formula & case & theory & work function [eV] \\
\hline
molybdenum sulfide (MoS$_2$) & nanosheet & LDA & 5.28 \\